Simulation summary

InF3 in R-3c, Sn substituting for In, 1 in 8 by DFT-PBEsol => computed largest energy gap near the Fermi level 3.524 eV, computed HOMO-LUMO energy gap ΔE_HL 0.000 eV; vs measured: undoped InF3 (R-3c): band gap 8.2 eV